DFT results

compound & symmetry & method & result \\
\hline
xenotime TmPO$_{4}$ & - & the study of doping limits (r2SCAN, against HSE06's band edges) & upper limit of the Fermi level under n-type doping, measured down from the CBM 1.95 eV; Fermi-level limit for hole doping, measured upward from the top of the valence band 0.55 eV \\
wolframite TaInO$_{4}$ & - & the study of doping limits (r2SCAN, against HSE06's band edges) & upper limit of the Fermi level under n-type doping, measured down from the CBM 0.58 eV; Fermi-level limit for hole doping, measured upward from the top of the valence band 2.03 eV \\
Lu2TiO5 & Cmcm & the study of doping limits (r2SCAN, against HSE06's band edges) & upper limit of the Fermi level under n-type doping, measured down from the CBM 0.54 eV \\
Ag2ZnGeTe4 & I-4 & the study of doping limits (r2SCAN, against HSE06's band edges) & upper limit of the Fermi level under n-type doping, measured down from the CBM 0.21 eV; Fermi-level limit for hole doping, measured upward from the top of the valence band -0.13 eV; lower of the n-type and p-type doping limits -0.13 eV \\
CdHgS$_{2}$ & P3m1, No. 156 & the study of doping limits (r2SCAN+rVV10, against HSE06's band edges) & upper limit of the Fermi level under n-type doping, measured down from the CBM -0.65 eV; Fermi-level limit for hole doping, measured upward from the top of the valence band 0.11 eV; lower of the n-type and p-type doping limits -0.65 eV \\
Tl2HfS3 & P21/m & the study of doping limits (r2SCAN+rVV10, against HSE06's band edges) & upper limit of the Fermi level under n-type doping, measured down from the CBM -0.11 eV; Fermi-level limit for hole doping, measured upward from the top of the valence band -0.45 eV \\
ZnMg$_{3}$Te$_{4}$ & P$\bar{4}$3m, No. 215 & the study of doping limits (r2SCAN, against HSE06's band edges) & upper limit of the Fermi level under n-type doping, measured down from the CBM 0.20 eV \\
ZnCu$_{2}$SiSeS$_{3}$ & Cm, No. 8 & the study of doping limits (r2SCAN, against HSE06's band edges) & upper limit of the Fermi level under n-type doping, measured down from the CBM 1.46 eV; Fermi-level limit for hole doping, measured upward from the top of the valence band 0.18 eV; lower of the n-type and p-type doping limits 0.18 eV \\
YAlO3 & Pnma & the study of doping limits (r2SCAN, against HSE06's band edges) & upper limit of the Fermi level under n-type doping, measured down from the CBM 1.705 eV; Fermi-level limit for hole doping, measured upward from the top of the valence band 0.87 eV \\
CS$_{14}$ & R$\bar{3}$m, No. 166 & the study of doping limits (r2SCAN+rVV10, against HSE06's band edges) & upper limit of the Fermi level under n-type doping, measured down from the CBM 0.90 eV; Fermi-level limit for hole doping, measured upward from the top of the valence band -0.08 eV; larger of the n-type and p-type doping limits 0.90 eV \\
InGaAsP & R3m & the study of doping limits (r2SCAN+rVV10, against HSE06's band edges) & upper limit of the Fermi level under n-type doping, measured down from the CBM -0.64 eV; Fermi-level limit for hole doping, measured upward from the top of the valence band -0.75 eV; lower of the n-type and p-type doping limits -0.75 eV \\
Al$_{4}$BaO$_{7}$ & Pnma, No. 62 & the study of doping limits (r2SCAN, against HSE06's band edges) & upper limit of the Fermi level under n-type doping, measured down from the CBM -0.05 eV \\